PBEsol run on AgClH2O (space group Pmma) finished: ρ = 4.047 g/cm3, average nearest-neighbor distance = 1.517 Å, lattice parameter a = 6.103 Å, b = 4.041 Å, lattice constant c = 5.368 Å, mean bond length between the Ag site and its 2 nearest neighbours = 2.449 Å